DFT results

| Formula | Symmetry | Theory | Result |
|---|---|---|---|
| Pd2NaB2 | Fddd, orthorhombic | PBE | total magnetic moment per atom 0.00 Bohr magnetons per atom |
| Gd2WO6 | Ccce | r2SCAN | volume per atom 13.4 Å³ per atom |